DFT results

| Formula | Case | Functional | Remark | Isotropic hf interaction constant a of ⁶⁹Ga [MHz] | Axial hyperfine coupling constant b of ⁶⁹Ga (with A∥ = a + 2b) [MHz] |
|---|---|---|---|---|---|
| GaN | vacant Ga site, charge -1, spin 1, about Cs symmetry, nucleus: Ga with 4 N at 1.86 to 1.97 Å, 3.87 Å from the atom with the most spin | r²SCAN on HSE06 geometries | the isotropic part lacks core polarization; in a test radical the isotropic part was over 25% off the all-electron value | -12.1 | 0.16 |